DFT results

Formula	Symmetry	Functional	Remark	Result
Al6P5As	P-4m2	DFT-PBEsol	-	hole effective mass m$_{h}$* harmonically averaged over directions 0.351 m₀; G$_{VRH}$ 44.69 GPa; E$_{Hill}$ 114.0 GPa; C11 153.3 GPa; C12 36.18 GPa
La$_{4}$Ge$_{2}$Br$_{3}$Cl	Cm	DFT-r2SCAN	-	hole effective mass m$_{h}$* harmonically averaged over directions 0.956 m₀
KNaLi$_{2}$Se$_{2}$	P4mm	DFT-r2SCAN	doubtful	hole effective mass m$_{h}$* harmonically averaged over directions 0.803 m₀
CsKBrI	R3m	DFT-PBEsol	-	hole effective mass m$_{h}$* harmonically averaged over directions 1.443 m₀; G$_{VRH}$ 5.80 GPa; E$_{Hill}$ 15.01 GPa; C11 18.84 GPa; C12 6.90 GPa
Ba2CuO2F	R-3m	DFT-r2SCAN	doubtful	hole effective mass m$_{h}$* harmonically averaged over directions 5.846 m₀
KRbI$_{2}$O$_{6}$	Pm	DFT (LDA)	-	hole effective mass m$_{h}$* harmonically averaged over directions 0.719 m₀; Γ-point frequency of the computational cell's topmost phonon branch 696.8 cm⁻¹
Sr$_{2}$HfS$_{4}$	I4/mmm	optPBE-vdW	-	hole effective mass m$_{h}$* harmonically averaged over directions 0.818 m₀; G$_{VRH}$ 31.10 GPa; E$_{Hill}$ 80.05 GPa; C11 130.4 GPa; C12 23.80 GPa
Ba$_{2}$Mg$_{2}$TeSe$_{3}$	Pm	DFT-r2SCAN	doubtful	hole effective mass m$_{h}$* harmonically averaged over directions 0.393 m₀